Relaxed structures from a DFT study of these cases:
- a Si dangling bond (backed by three C) with added NH2 near the interface of Al2O3 on 4H-SiC(0001)
- a Si dangling bond (backed by three C) near the interface of Al2O3 on 4H-SiC(0001)

They can include metastable forms and reference structures, such as a clean host or a free molecule. Learned potentials proposed many of the starting structures, and made any amorphous part.

A periodic cell (Al50C75H5NO81Si75, charge +1, net moment 1 μB), relaxed in r2SCAN:
287
Lattice="11.0974 0 0 -0.4268 11.0892 0 0.2194 0.2714 24.2736" pbc="T T T"
C 8.17 0.782 0.119
C 10.32 3.064 0.211
C 7.308 3.734 0.201
C 4.274 4.429 0.167
C 6.475 6.644 0.216
C 0.424 8.192 0.199
C 5.575 9.617 0.176
C 0.048 0.076 0.273
C 5.169 1.506 0.305
C 3.417 7.51 0.274
C 8.665 8.897 0.255
C 2.574 10.472 0.269
C 2.207 2.328 0.362
C 1.281 5.223 0.366
C 9.451 5.963 0.417
Si 6.479 0.25 0.8
Si 8.6 2.505 0.783
Si 5.606 3.258 0.834
Si 4.736 6.175 0.763
Si 6.881 8.383 0.789
Si 0.456 1.828 0.876
Si 7.723 5.433 0.895
Si 1.696 7.003 0.866
Si 3.92 9.197 0.904
Si 0.869 9.873 0.88
Si 8.989 10.662 0.853
Si 3.49 1.061 0.976
Si 2.639 4.043 0.997
Si 10.696 4.722 1.046
Si 9.905 7.68 0.983
C 6.462 0.287 2.717
C 8.593 2.512 2.715
C 5.596 3.261 2.74
C 4.728 6.217 2.7
C 6.898 8.428 2.708
C 9.017 10.657 2.748
C 3.468 1.049 2.817
C 0.486 1.792 2.768
C 2.611 4.016 2.839
C 7.725 5.461 2.78
C 1.743 6.957 2.769
C 9.874 7.695 2.834
C 3.883 9.196 2.773
C 0.907 9.914 2.765
C 10.71 4.73 2.875
Si 1.752 0.547 3.41
Si 9.863 1.292 3.385
Si 6.887 2.017 3.358
Si 3.91 2.779 3.429
Si 8.989 4.223 3.426
Si 6.014 4.985 3.385
Si 3.043 5.75 3.414
Si 8.154 7.192 3.404
Si 5.182 7.936 3.359
Si 2.183 8.68 3.408
Si 10.293 9.427 3.414
Si 7.31 10.15 3.373
Si 4.342 10.901 3.41
Si 0.905 3.501 3.453
Si 0.054 6.467 3.455
C 1.757 0.547 5.295
C 9.865 1.294 5.282
C 6.875 2.022 5.264
C 3.898 2.772 5.308
C 0.908 3.504 5.324
C 9.002 4.238 5.309
C 6.017 4.99 5.282
C 3.041 5.737 5.303
C 0.055 6.468 5.326
C 8.155 7.203 5.294
C 5.174 7.941 5.266
C 2.187 8.679 5.296
C 10.295 9.431 5.298
C 7.305 10.153 5.271
C 4.325 10.899 5.293
Si 6.457 0.298 5.912
Si 3.467 1.041 5.919
Si 0.476 1.776 5.925
Si 8.572 2.515 5.916
Si 5.609 3.264 5.916
Si 2.617 4.008 5.932
Si 10.716 4.74 5.935
Si 7.725 5.481 5.923
Si 4.748 6.225 5.926
Si 1.761 6.96 5.944
Si 9.863 7.705 5.928
Si 6.875 8.435 5.919
Si 3.896 9.172 5.922
Si 0.907 9.911 5.925
Si 9.006 10.658 5.912
C 6.45 0.293 7.797
C 3.47 1.042 7.796
C 0.482 1.774 7.802
C 8.567 2.515 7.798
C 5.613 3.268 7.801
C 2.619 4.005 7.812
C 10.72 4.742 7.809
C 7.739 5.486 7.804
C 4.751 6.223 7.814
C 1.762 6.95 7.826
C 9.867 7.707 7.803
C 6.873 8.433 7.805
C 3.892 9.173 7.814
C 0.914 9.901 7.803
C 9.004 10.656 7.793
Si 8.143 0.789 8.443
Si 5.179 1.54 8.424
Si 2.199 2.278 8.428
Si 10.276 3.011 8.403
Si 4.329 4.496 8.441
Si 9.443 5.99 8.447
Si 8.577 8.932 8.442
Si 2.613 10.414 8.449
Si 10.721 11.124 8.415
Si 7.315 3.777 8.452
Si 1.331 5.226 8.456
Si 6.461 6.707 8.462
Si 3.467 7.45 8.461
Si 0.475 8.18 8.454
Si 5.597 9.66 8.463
C 8.123 0.784 10.343
C 5.179 1.553 10.293
C 2.197 2.281 10.329
C 10.264 3 10.26
C 4.33 4.487 10.335
C 9.463 6.005 10.322
C 6.47 6.698 10.348
C 0.485 8.17 10.347
C 8.573 8.936 10.316
C 10.725 11.107 10.287
C 7.328 3.798 10.365
C 1.329 5.209 10.36
C 3.457 7.444 10.358
C 5.588 9.651 10.366
C 2.615 10.428 10.35
Si 0.454 1.758 10.785
Si 8.568 2.511 10.896
Si 5.631 3.267 10.919
Si 2.625 4.003 10.943
Si 10.692 4.723 10.93
Si 9.001 10.649 10.924
Si 6.405 0.291 10.986
Si 3.489 1.072 10.953
Si 7.796 5.537 11.041
Si 4.766 6.218 10.957
Si 1.75 6.924 10.974
Si 9.861 7.73 10.978
Si 6.879 8.419 11.006
Si 3.878 9.168 10.967
Si 0.911 9.89 10.95
H 4.735 6.188 12.447
N 0.299 1.813 12.498
O 10.6 4.589 12.521
O 6.158 0.333 12.605
O 3.613 1.183 12.633
O 8.492 2.487 12.562
O 5.637 3.207 12.589
O 2.771 4.024 12.627
O 1.814 6.883 12.636
O 9.75 7.908 12.627
O 6.916 8.27 12.601
O 3.74 9.266 12.619
O 0.897 9.728 12.594
O 9.084 10.712 12.552
H 0.273 2.813 12.714
O 8.043 5.686 12.675
H 1.11 1.444 12.986
Al 4.237 10.85 13.494
Al 4.053 2.948 13.55
Al 8.113 7.431 13.589
Al 9.693 1.189 13.673
Al 9.315 4.234 13.703
Al 2.018 8.521 13.675
Al 10.109 9.491 13.706
Al 6.949 2.395 13.772
Al 2.527 5.438 13.948
O 10.186 2.794 14.434
O 10.422 11.137 14.492
O 7.993 1.064 14.557
O 5.136 1.971 14.63
O 7.688 3.847 14.593
O 8.689 8.893 14.635
O 2.729 10.165 14.617
O 3.923 4.415 14.727
O 2.864 7.106 14.726
O 0.485 8.857 14.787
O 1.939 1.651 14.92
Al 1.043 10.996 14.929
O 1.237 4.579 14.994
O 9.711 5.44 15.012
Al 0.668 2.831 15.2
O 7.513 6.862 15.249
O 5.161 10.507 15.151
Al 7.862 5.192 15.75
Al 6.736 11.215 15.745
Al 0.084 5.554 15.973
Al 3.84 9.632 16.077
Al 4.764 1.373 16.239
Al 8.122 8.396 16.236
Al 4.427 4.41 16.419
Al 2.836 7.183 16.485
O 0.965 6.926 16.619
Al 0.364 8.642 16.622
O 0.575 10.655 16.673
O 11.005 2.395 16.776
O 6.217 4.419 16.77
O 4.539 8.012 16.815
O 6.424 1.407 16.877
O 2.324 8.899 16.867
O 7.372 10.038 16.896
O 3.483 11.134 17.049
O 4.056 2.779 17.122
O 9.692 8.464 17.164
O 8.865 5.067 17.299
O 3.238 5.549 17.26
Al 0.239 0.911 17.609
O 0.302 4.754 17.638
Al 6.853 2.968 17.681
O 7.295 7.453 17.732
Al 10.024 3.585 17.797
Al 1.94 10.443 17.878
O 8.521 2.631 18.104
Al 5.627 7.784 18.198
O 1.85 1.09 18.414
Al 1.857 5.181 18.397
Al 8.649 6.477 18.357
Al 3.279 2.121 18.564
O 0.577 9.06 18.64
O 9.658 11.236 18.599
Al 7.124 10.322 18.68
O 5.546 9.485 18.888
Al 9.895 9.06 18.988
O 2.363 3.564 19.179
O 10.584 2.675 19.319
Al 9.139 1.484 19.427
O 6.159 3.46 19.35
O 9.824 7.233 19.426
O 2.702 9.991 19.373
O 4.597 1.194 19.477
O 5.362 6.455 19.504
O 7.356 0.815 19.572
O 8.182 9.303 19.616
O 1.69 6.439 19.677
Al 4.314 10.48 19.665
O 8.141 5.499 19.761
Al 1.781 8.409 19.834
Al 6.478 5.111 19.929
Al 1.013 2.842 20.113
Al 5.934 2.039 20.436
O 3.373 8.112 20.618
Al 9.435 6.277 20.92
O 1.513 1.368 21.049
Al 4.434 6.878 21.037
O 10.204 9.678 20.968
O 9.613 1.143 21.224
O 0.709 4.184 21.199
Al 1.518 5.817 21.418
Al 8.505 9.179 21.405
O 4.51 10.327 21.435
Al 11.156 0.253 21.476
O 1.366 9.091 21.522
O 4.43 2.555 21.603
O 3.429 5.469 21.599
O 11.026 6.836 21.738
O 8.284 7.387 21.713
O 7.207 2.335 21.791
O 6.445 5.14 21.775
O 5.722 7.87 21.852
O 9.256 4.684 22.013
Al 3.027 9.328 22.024
O 7.261 10.35 21.975
Al 2.994 1.443 22.108
Al 8.251 0.933 22.379
Al 7.661 3.952 22.505
Al -0.017 8.524 22.508
Al 5.745 9.589 22.48
Al 3.949 4.062 22.602
Al 6.881 6.777 22.559
Al 10.851 4.199 22.722
O 2.752 10.962 23.035
O 0.392 0.335 23.139
O 3.521 8.058 23.134
O 9.355 9.141 23.123
O 2.607 2.817 23.172
O 1.235 5.259 23.224
H 5.364 1.769 23.485
H 9.723 6.284 23.604

A periodic cell (Al50C75H5NO81Si75, charge +2), relaxed in r2SCAN:
287
Lattice="11.0974 0 0 -0.4268 11.0892 0 0.2194 0.2714 24.2736" pbc="T T T"
C 8.171 0.781 0.117
C 10.319 3.062 0.208
C 7.308 3.734 0.198
C 4.273 4.432 0.166
C 6.474 6.645 0.213
C 0.421 8.191 0.197
C 5.575 9.618 0.174
C 0.047 0.075 0.262
C 5.17 1.508 0.302
C 3.414 7.517 0.269
C 8.666 8.896 0.251
C 2.57 10.477 0.26
C 2.207 2.33 0.355
C 1.277 5.22 0.357
C 9.45 5.962 0.415
Si 6.481 0.249 0.798
Si 8.6 2.504 0.78
Si 5.609 3.259 0.832
Si 4.738 6.174 0.763
Si 6.88 8.382 0.789
Si 0.458 1.829 0.873
Si 7.722 5.431 0.893
Si 1.695 7.001 0.866
Si 3.923 9.2 0.905
Si 0.872 9.867 0.878
Si 8.987 10.66 0.854
Si 3.493 1.063 0.975
Si 2.644 4.042 0.996
Si 10.694 4.717 1.044
Si 9.905 7.676 0.982
C 6.461 0.288 2.715
C 8.592 2.513 2.713
C 5.595 3.262 2.738
C 4.726 6.219 2.698
C 6.897 8.429 2.707
C 9.017 10.657 2.746
C 3.467 1.05 2.815
C 0.485 1.792 2.764
C 2.609 4.017 2.836
C 7.723 5.462 2.778
C 1.742 6.957 2.768
C 9.872 7.695 2.832
C 3.882 9.197 2.772
C 0.906 9.914 2.761
C 10.709 4.73 2.873
Si 1.753 0.547 3.409
Si 9.863 1.292 3.384
Si 6.887 2.017 3.357
Si 3.911 2.78 3.429
Si 8.988 4.223 3.425
Si 6.014 4.985 3.384
Si 3.043 5.749 3.416
Si 8.153 7.191 3.403
Si 5.182 7.936 3.36
Si 2.183 8.679 3.408
Si 10.292 9.426 3.413
Si 7.31 10.15 3.372
Si 4.343 10.902 3.41
Si 0.904 3.5 3.452
Si 0.052 6.465 3.454
C 1.756 0.548 5.293
C 9.864 1.295 5.28
C 6.874 2.023 5.262
C 3.897 2.773 5.306
C 0.907 3.505 5.323
C 9 4.239 5.308
C 6.015 4.992 5.28
C 3.04 5.738 5.303
C 0.053 6.468 5.324
C 8.153 7.204 5.293
C 5.172 7.941 5.266
C 2.185 8.68 5.294
C 10.294 9.432 5.296
C 7.304 10.154 5.269
C 4.324 10.9 5.292
Si 6.455 0.3 5.912
Si 3.465 1.043 5.919
Si 0.474 1.778 5.925
Si 8.57 2.516 5.916
Si 5.607 3.266 5.917
Si 2.614 4.01 5.934
Si 10.713 4.742 5.935
Si 7.723 5.483 5.924
Si 4.745 6.226 5.927
Si 1.758 6.961 5.945
Si 9.86 7.707 5.927
Si 6.873 8.437 5.918
Si 3.894 9.174 5.922
Si 0.905 9.913 5.925
Si 9.004 10.66 5.912
C 6.45 0.293 7.795
C 3.469 1.042 7.794
C 0.482 1.774 7.801
C 8.567 2.515 7.796
C 5.613 3.269 7.8
C 2.618 4.005 7.812
C 10.719 4.742 7.808
C 7.738 5.486 7.803
C 4.75 6.223 7.813
C 1.761 6.951 7.825
C 9.866 7.707 7.801
C 6.873 8.433 7.803
C 3.891 9.172 7.812
C 0.914 9.901 7.802
C 9.004 10.656 7.791
Si 8.141 0.791 8.446
Si 5.177 1.541 8.426
Si 2.198 2.279 8.431
Si 10.274 3.013 8.405
Si 4.327 4.497 8.445
Si 9.44 5.992 8.449
Si 8.575 8.935 8.444
Si 10.719 11.126 8.417
Si 7.312 3.778 8.456
Si 1.329 5.227 8.459
Si 6.457 6.709 8.464
Si 3.464 7.452 8.463
Si 0.473 8.182 8.457
Si 5.595 9.662 8.464
Si 2.611 10.416 8.452
C 8.123 0.784 10.342
C 5.18 1.553 10.292
C 2.199 2.28 10.328
C 10.264 3 10.26
C 4.33 4.486 10.335
C 9.462 6.007 10.322
C 6.469 6.698 10.347
C 0.484 8.169 10.346
C 8.572 8.937 10.315
C 2.615 10.428 10.349
C 10.726 11.107 10.287
C 7.328 3.799 10.365
C 1.329 5.208 10.36
C 3.457 7.443 10.358
C 5.587 9.649 10.361
Si 0.456 1.757 10.79
Si 8.569 2.509 10.903
Si 5.633 3.265 10.926
Si 2.626 4.001 10.95
Si 10.693 4.721 10.934
Si 9.004 10.648 10.93
Si 6.408 0.287 10.99
Si 3.491 1.069 10.96
Si 7.797 5.536 11.047
Si 4.767 6.215 10.962
Si 1.751 6.922 10.98
Si 9.864 7.728 10.985
Si 6.882 8.417 11.01
Si 3.881 9.164 10.973
Si 0.914 9.887 10.956
N 0.3 1.813 12.5
O 10.595 4.592 12.523
H 4.738 6.187 12.45
O 6.156 0.325 12.604
O 3.615 1.18 12.635
O 8.489 2.485 12.563
O 5.636 3.207 12.591
O 2.771 4.023 12.629
O 1.812 6.883 12.637
O 9.749 7.909 12.628
O 6.914 8.27 12.602
O 3.745 9.264 12.619
O 0.9 9.726 12.595
O 9.083 10.712 12.555
H 0.27 2.813 12.718
O 8.04 5.691 12.675
H 1.109 1.445 12.992
Al 4.238 10.845 13.499
Al 4.052 2.947 13.559
Al 8.111 7.432 13.596
Al 9.692 1.189 13.682
Al 9.319 4.236 13.715
Al 2.012 8.517 13.685
Al 10.11 9.49 13.716
Al 6.949 2.4 13.783
Al 2.527 5.436 13.958
O 10.19 2.795 14.435
O 10.427 11.137 14.492
O 7.994 1.064 14.558
O 5.143 1.974 14.631
O 7.692 3.851 14.594
O 8.686 8.894 14.636
O 2.728 10.163 14.617
O 3.924 4.416 14.729
O 2.862 7.106 14.727
O 0.482 8.85 14.789
O 1.945 1.658 14.915
Al 1.049 11.004 14.933
O 1.236 4.581 14.996
O 9.712 5.447 15.014
Al 0.672 2.833 15.204
O 5.16 10.51 15.152
O 7.51 6.863 15.251
Al 6.738 11.215 15.748
Al 7.855 5.194 15.756
Al 0.084 5.558 15.976
Al 3.841 9.633 16.081
Al 4.768 1.373 16.241
Al 8.122 8.396 16.238
Al 4.431 4.411 16.42
Al 2.839 7.184 16.487
O 0.969 6.925 16.625
Al 0.367 8.64 16.624
O 0.578 10.657 16.673
O 11.007 2.393 16.776
O 6.222 4.421 16.769
O 4.541 8.014 16.813
O 6.428 1.405 16.879
O 2.325 8.9 16.87
O 7.373 10.038 16.898
O 4.06 2.78 17.12
O 3.484 11.136 17.052
O 9.693 8.463 17.163
O 8.865 5.065 17.301
O 3.242 5.55 17.26
Al 0.241 0.91 17.612
O 0.302 4.753 17.638
Al 6.857 2.968 17.678
O 7.298 7.453 17.733
Al 10.025 3.584 17.797
Al 1.941 10.444 17.88
O 8.524 2.626 18.102
Al 5.63 7.784 18.194
O 1.85 1.092 18.42
Al 1.858 5.182 18.392
Al 8.653 6.478 18.356
Al 3.281 2.123 18.56
O 0.577 9.064 18.64
O 9.664 11.232 18.606
Al 7.122 10.323 18.68
O 5.547 9.484 18.891
Al 9.894 9.063 18.982
O 2.366 3.566 19.178
O 10.584 2.674 19.321
O 6.163 3.458 19.348
Al 9.142 1.483 19.426
O 9.825 7.236 19.429
O 2.702 9.99 19.377
O 4.597 1.196 19.479
O 5.364 6.453 19.497
O 7.357 0.815 19.576
O 8.183 9.305 19.615
O 1.69 6.439 19.673
Al 4.314 10.483 19.661
O 8.143 5.5 19.762
Al 1.78 8.407 19.829
Al 6.481 5.11 19.922
Al 1.017 2.839 20.106
Al 5.941 2.036 20.429
O 3.37 8.108 20.62
Al 9.434 6.277 20.917
Al 4.436 6.873 21.022
O 10.203 9.672 20.978
O 1.514 1.367 21.052
O 9.616 1.141 21.226
O 0.715 4.18 21.199
Al 1.52 5.815 21.409
Al 8.501 9.177 21.4
O 4.505 10.329 21.436
Al 11.159 0.25 21.467
O 1.365 9.092 21.522
O 4.434 2.557 21.605
O 3.429 5.471 21.599
O 11.027 6.83 21.742
O 8.284 7.387 21.716
O 7.208 2.334 21.793
O 6.442 5.138 21.772
O 5.715 7.867 21.853
O 9.255 4.682 22.013
Al 3.027 9.327 22.013
O 7.26 10.347 21.978
Al 3.001 1.445 22.099
Al 8.25 0.931 22.372
Al 7.66 3.951 22.497
Al -0.022 8.523 22.495
Al 5.742 9.587 22.474
Al 3.956 4.064 22.593
Al 6.878 6.775 22.552
Al 10.85 4.196 22.712
O 2.748 10.964 23.038
O 0.386 0.329 23.139
O 3.517 8.067 23.14
O 9.35 9.139 23.127
O 2.61 2.816 23.172
O 1.235 5.256 23.225
H 5.365 1.772 23.482
H 9.721 6.283 23.601

A periodic cell (Al50C75H5NO81Si75), relaxed in r2SCAN:
287
Lattice="11.0974 0 0 -0.4268 11.0892 0 0.2194 0.2714 24.2736" pbc="T T T"
C 8.165 0.784 0.123
C 10.317 3.068 0.217
C 7.305 3.735 0.207
C 4.272 4.427 0.17
C 6.474 6.644 0.22
C 0.426 8.195 0.203
C 5.574 9.616 0.179
C 0.047 0.075 0.291
C 5.164 1.505 0.309
C 3.42 7.503 0.279
C 8.664 8.9 0.26
C 2.577 10.465 0.281
C 2.203 2.325 0.373
C 1.284 5.227 0.378
C 9.45 5.968 0.421
Si 6.473 0.253 0.801
Si 8.596 2.509 0.786
Si 5.598 3.259 0.835
Si 4.729 6.178 0.762
Si 6.879 8.388 0.788
Si 0.448 1.827 0.877
Si 7.721 5.438 0.897
Si 1.693 7.006 0.865
Si 3.912 9.196 0.9
Si 0.863 9.884 0.881
Si 8.988 10.669 0.852
Si 3.482 1.061 0.977
Si 2.629 4.044 0.997
Si 10.696 4.73 1.048
Si 9.903 7.687 0.984
C 6.46 0.286 2.72
C 8.591 2.512 2.719
C 5.595 3.26 2.743
C 4.728 6.215 2.702
C 6.897 8.428 2.71
C 3.466 1.049 2.821
C 0.483 1.793 2.771
C 2.611 4.016 2.842
C 7.724 5.462 2.783
C 1.743 6.959 2.771
C 9.873 7.696 2.837
C 3.882 9.194 2.773
C 0.907 9.914 2.772
C 9.014 10.657 2.75
C 10.709 4.732 2.878
Si 1.749 0.548 3.41
Si 9.86 1.293 3.386
Si 6.883 2.018 3.357
Si 3.906 2.78 3.428
Si 8.987 4.226 3.426
Si 6.01 4.987 3.383
Si 3.039 5.751 3.41
Si 8.152 7.194 3.403
Si 5.177 7.938 3.355
Si 2.18 8.682 3.407
Si 10.291 9.431 3.412
Si 7.307 10.152 3.372
Si 4.337 10.9 3.408
Si 0.903 3.502 3.452
Si 0.053 6.471 3.455
C 1.755 0.548 5.297
C 9.863 1.294 5.285
C 6.874 2.022 5.266
C 3.897 2.771 5.31
C 0.906 3.504 5.326
C 9 4.239 5.311
C 6.015 4.99 5.284
C 3.04 5.737 5.304
C 0.053 6.469 5.329
C 8.153 7.204 5.296
C 5.172 7.941 5.267
C 2.185 8.68 5.299
C 10.293 9.432 5.3
C 7.303 10.154 5.273
C 4.322 10.899 5.295
Si 6.455 0.297 5.91
Si 3.466 1.041 5.917
Si 0.475 1.776 5.923
Si 8.571 2.514 5.915
Si 5.608 3.264 5.914
Si 2.616 4.008 5.929
Si 10.715 4.74 5.933
Si 7.724 5.48 5.921
Si 4.747 6.224 5.923
Si 1.761 6.96 5.942
Si 9.862 7.705 5.926
Si 6.873 8.434 5.917
Si 3.895 9.172 5.919
Si 0.907 9.91 5.923
Si 9.005 10.657 5.911
C 6.447 0.294 7.799
C 3.467 1.043 7.797
C 0.479 1.775 7.804
C 8.565 2.516 7.799
C 5.611 3.269 7.802
C 2.617 4.005 7.813
C 10.718 4.743 7.811
C 7.736 5.487 7.805
C 4.749 6.224 7.815
C 1.76 6.951 7.827
C 9.864 7.708 7.804
C 6.87 8.434 7.807
C 3.89 9.174 7.815
C 0.912 9.902 7.805
C 9.001 10.657 7.795
Si 8.141 0.789 8.44
Si 5.178 1.54 8.421
Si 2.198 2.277 8.425
Si 10.274 3.011 8.4
Si 7.313 3.777 8.449
Si 4.328 4.496 8.437
Si 9.441 5.989 8.444
Si 8.576 8.931 8.44
Si 2.612 10.414 8.446
Si 10.719 11.123 8.412
Si 1.33 5.225 8.453
Si 6.46 6.707 8.459
Si 3.466 7.45 8.458
Si 0.474 8.179 8.451
Si 5.596 9.66 8.461
C 8.12 0.785 10.344
C 5.176 1.554 10.294
C 2.194 2.282 10.33
C 10.261 3.001 10.26
C 4.328 4.488 10.335
C 9.462 6.006 10.323
C 6.468 6.699 10.35
C 0.482 8.17 10.348
C 8.57 8.936 10.317
C 10.721 11.107 10.288
C 7.326 3.798 10.366
C 1.328 5.21 10.361
C 3.455 7.445 10.359
C 5.585 9.652 10.368
C 2.612 10.429 10.351
Si 0.449 1.759 10.781
Si 3.485 1.074 10.95
Si 8.564 2.512 10.892
Si 5.628 3.268 10.915
Si 2.623 4.005 10.94
Si 10.689 4.724 10.927
Si 0.908 9.892 10.947
Si 8.996 10.651 10.92
Si 6.401 0.293 10.983
Si 7.793 5.538 11.037
Si 4.763 6.219 10.953
Si 1.748 6.926 10.971
Si 9.857 7.732 10.975
Si 6.875 8.42 11.005
Si 3.875 9.17 10.964
H 4.73 6.188 12.444
N 0.295 1.813 12.497
O 10.599 4.589 12.521
O 6.155 0.337 12.606
O 3.609 1.186 12.633
O 8.489 2.489 12.561
O 5.634 3.208 12.589
O 2.769 4.027 12.627
O 1.812 6.885 12.637
O 9.748 7.908 12.627
O 6.914 8.269 12.602
O 3.735 9.267 12.619
O 0.892 9.73 12.595
O 9.08 10.713 12.551
H 0.27 2.814 12.712
O 8.044 5.683 12.675
H 1.107 1.442 12.982
Al 4.051 2.951 13.546
Al 4.233 10.853 13.491
Al 8.113 7.431 13.586
Al 9.689 1.191 13.667
Al 9.309 4.236 13.696
Al 2.016 8.525 13.67
Al 10.105 9.493 13.702
Al 6.946 2.395 13.767
Al 2.523 5.441 13.944
O 10.18 2.796 14.431
O 10.415 11.139 14.492
O 7.989 1.065 14.557
O 5.129 1.974 14.631
O 7.683 3.848 14.593
O 8.688 8.892 14.636
O 2.725 10.168 14.616
O 3.919 4.418 14.729
O 2.861 7.108 14.727
O 0.483 8.864 14.789
O 1.93 1.651 14.922
Al 1.036 10.994 14.929
O 1.234 4.581 14.994
O 9.709 5.439 15.011
O 5.158 10.507 15.15
Al 0.661 2.832 15.197
O 7.512 6.862 15.249
Al 7.862 5.192 15.749
Al 6.73 11.219 15.746
Al 0.081 5.555 15.974
Al 3.837 9.634 16.076
Al 4.758 1.379 16.241
Al 8.118 8.399 16.237
Al 4.422 4.412 16.421
Al 2.83 7.186 16.486
O 0.959 6.93 16.615
Al 0.358 8.646 16.625
O 0.568 10.658 16.675
O 10.998 2.401 16.773
O 6.212 4.419 16.773
O 4.534 8.013 16.82
O 6.419 1.412 16.877
O 2.319 8.902 16.865
O 7.368 10.041 16.895
O 3.478 11.137 17.044
O 4.049 2.782 17.127
O 9.686 8.468 17.166
O 8.866 5.074 17.298
O 3.231 5.551 17.262
Al 0.234 0.918 17.612
O 0.302 4.758 17.641
Al 6.845 2.97 17.691
O 7.287 7.455 17.732
Al 10.021 3.59 17.8
Al 1.936 10.447 17.877
O 8.516 2.642 18.109
Al 5.62 7.785 18.209
O 1.848 1.093 18.409
Al 1.854 5.184 18.407
Al 8.642 6.481 18.36
Al 3.275 2.123 18.572
O 0.575 9.06 18.638
O 9.646 11.242 18.591
Al 7.123 10.324 18.682
O 5.542 9.49 18.885
Al 9.894 9.064 19
O 2.357 3.565 19.184
O 10.585 2.674 19.314
Al 9.133 1.486 19.431
O 6.149 3.465 19.356
O 9.821 7.233 19.426
O 2.698 9.999 19.371
O 4.596 1.195 19.475
O 5.355 6.461 19.514
O 7.354 0.818 19.565
O 8.177 9.3 19.616
O 1.687 6.443 19.682
Al 4.312 10.48 19.673
O 8.135 5.5 19.76
Al 1.779 8.415 19.84
Al 6.471 5.118 19.941
Al 1.007 2.848 20.123
Al 5.919 2.047 20.449
O 3.378 8.123 20.612
Al 9.434 6.28 20.925
O 1.508 1.372 21.047
O 10.2 9.691 20.954
Al 4.428 6.889 21.061
O 9.606 1.151 21.223
O 0.697 4.192 21.198
Al 1.511 5.822 21.432
Al 8.507 9.183 21.412
O 4.514 10.328 21.436
Al 11.148 0.259 21.488
O 1.365 9.091 21.523
O 4.421 2.556 21.602
O 3.424 5.47 21.6
O 11.022 6.846 21.737
O 8.281 7.39 21.71
O 7.203 2.34 21.791
O 6.446 5.146 21.779
O 5.729 7.878 21.853
O 9.253 4.688 22.013
Al 3.024 9.334 22.037
O 7.262 10.357 21.973
Al 2.98 1.441 22.122
Al 8.249 0.938 22.39
Al 7.659 3.956 22.515
Al -0.011 8.527 22.527
Al 5.747 9.595 22.489
Al 3.937 4.062 22.613
Al 6.883 6.782 22.568
Al 10.849 4.206 22.734
O 2.756 10.962 23.031
O 0.393 0.331 23.141
O 3.521 8.045 23.125
O 9.358 9.143 23.119
O 2.599 2.819 23.172
O 1.231 5.263 23.224
H 5.359 1.767 23.489
H 9.722 6.288 23.607
